First-principles data

H_i near the pseudomorphic Si₀.₅Ge₀.₅/Si(001) interface, 0.0 Å into the Si from interface 1, bonded to 1 Ge + 1 Si at charge +1, bonded to 1 Si at charge -1, Fermi level at the VBM of Si0.5Ge0.5, against H2 molecules by r²SCAN (remark: one site in one model; not checked against measurements) -> formation energy (charge +1) 1.53 eV, formation energy (charge 0) 1.72 eV, formation energy (charge -1) 1.58 eV
bare Cu(111) slab, Br atom (bonded to Zr, and to 2 Cu of the surface; one of 2 alike) of intact adsorbed ZrBr4, 1.14 nm⁻² coverage by r2SCAN on r2SCAN+rVV10 geometries -> Bader charge of Br (ground state) -0.56 e, Bader charge of Br (with the core hole, counting its charge) -0.02 e, adsorbate's gain of Bader electrons with the core hole (which overstates the charge transfer) 0.64
reaction Mo(N(CH3)2)2(NH2)* → Mo(HN(CH3)2)(N(CH3)2)(NH)* on Mo/N-terminated β-Mo2N(001) by rev-vdW-DF2 -> N-H distance in the transition state (breaking bond) 1.27 Å, N-H distance in the transition state (forming bond) 1.37 Å, magnitude of the transition state's imaginary frequency (rigid slab) 1462 cm-1, net Bader charge on the adsorbate in the transition state -0.53 e, zero-point correction to the forward barrier -0.14 eV
gaseous ClF4, name: chlorine tetrafluoride by ωB97M-V without VV10//ωB97X-D3(BJ) (remark: not checked against measurements) -> mean static electronic polarizability 5.11 Å³
gas-phase dissociation ZrCl3(OtBu) → ZrCl2(OtBu) + Cl by r2SCAN-D4//ωB97X-D3(BJ) (remark: not checked against measurements) -> bond dissociation energy at 0 K 5.05 eV
loss of one H atom from adsorbed CH₂NH₂ to the surface, forming CH₂NH* and H*, on Si-terminated CoSi₂(111) by r2SCAN+rVV10//rev-vdW-DF2 (remark: the same calculation in rev-vdW-DF2 missed its lab check) -> activation barrier from the adsorbed reactant 1.11 eV
monoclinic (P21/c) Hf0.5Zr0.5O2 with Al on 6.25% of the cation sites and compensating vacancies on 1.56% of the O sites, clamped to the polar phase's (001) plane at 0% biaxial strain, in its own lowest orientation, one quasi-random Hf15Zr15Al2O63 cell by r2SCAN+rVV10 (remark: not checked against measurements) -> energy relative to the polar Pca21 film -23.6 meV per formula unit
the gas-phase dissociative ionization e⁻ + CrOBr → CrBr⁺ + O + 2 e⁻ by CCSD(T)//ωB97X-D3(BJ) (remark: not checked against measurements; some of this molecule's thresholds have a large triples correction) -> thermochemical threshold energy at 0 K 13.31 eV
hydrogen-passivated silicon (001) surface with 2×1 periodicity, reaction PH3(g) + H* → PH2* + H2(g) (exchange with a surface group; the two bonds swap partners) at a surface Ge atom next to Ge, 2.36 nm² slab cell by HSE06-D3(BJ)//r2SCAN+rVV10 (remark: not checked against measurements) -> activation barrier (from the adsorbed state) 2.19 eV, transition-state energy (relative to the separated reactants) 1.89 eV, reverse barrier (from the adsorbed products) 2.33 eV, overall barrier (largest rise from any state to a later one, desorption included) 2.19 eV
Σ27 (115)[1-10] symmetric tilt grain boundary in rock-salt HfN by RPBE (remark: not checked against measurements) -> grain boundary energy 1.593 J/m²
bare W(110), Cl atom (bonded to 3 W of the surface) of the adsorbed product of the step MoCl5 → MoCl4* + Cl*, coverage 0.88 per nm² by PBEsol ΔSCF on r2SCAN+rVV10 geometries (remark: not checked against measurements; the product may have lower forms) -> core-level Cl 2p3/2 binding-energy shift (relative to Cl bonded to H in gaseous HCl, after adding the adsorbate-free surface's work function) -2.88 eV
tetragonal (P42/nmc) ZrO2 with La on 6.25% of the cation sites, Si on 3.12% of the cation sites and compensating vacancies on 1.56% of the O sites, stress-free, one quasi-random Zr29La2SiO63 cell by LDA (remark: not checked against measurements) -> mean optical permittivity 5.45
Σ5 (430)/(100)[001] asymmetric tilt grain boundary in CsCl-type RhAl by PBEsol + Landauer transport (remark: the same calculation in r2SCAN missed its lab check on pure metals' clean boundaries) -> specific resistance 3.80 fΩ m², mean electron reflection probability (incident from the (430) grain) 61.1 %, mean electron reflection probability (incident from the (100) grain) 65.5 %, Landauer conductance per area 0.1665 ×10¹⁵ S/m²
isolated system of one neutral argon atom and one neutral germanium atom, unrestricted formalism, lowest electronic state obtained by scalar-relativistic LDA (remark: unlike r2SCAN's) -> net number of unpaired spins (0.5 Å apart) 2
diamond-cubic germanium, single vacancy, overall spin moment 1 μB when the defect charge is -3, 0 μB when it is -4 by HSE06 (remark: such barriers missed their lab check, and real ones can be far lower) -> classical capture barrier from the configuration-coordinate curves (electron capture at charge -3) 0.00 eV, Marcus capture barrier (electron capture at charge -3) 0.00 eV, Marcus capture barrier (hole capture at charge -4) 1.95 eV
Si(001)-(2×1):H with one C atom immediately below the reaction site, which is itself not part of the H coverage, reaction Si2H6(g) → SiH3* + SiH3* (dissociative adsorption) at the two atoms of one dimer (bare Si and bare Si), 2.36 nm² slab cell by transition-state theory on rev-vdW-DF2//r2SCAN+rVV10 (remark: r2SCAN+rVV10 missed its lab check on barriers; a lower path may exist) -> log10 of the rate of crossing the barrier in s⁻¹ (from the gas at 1 Torr, per free site, 400 °C) 1.3, log10 of the rate of crossing the barrier in s⁻¹ (from the gas at 1 Torr, per free site, 600 °C) 1.5, log10 of the rate of crossing the barrier in s⁻¹ (from the gas at 1 Torr, per free site, 800 °C) 1.7, log10 of the rate of crossing the barrier in s⁻¹ (from the gas at 1 Torr, per free site, 1000 °C) 1.9, log10 of the rate constant of crossing the barrier in s⁻¹ (from the adsorbed state, 400 °C) 8.9, log10 of the rate constant of crossing the barrier in s⁻¹ (from the adsorbed state, 600 °C) 9.8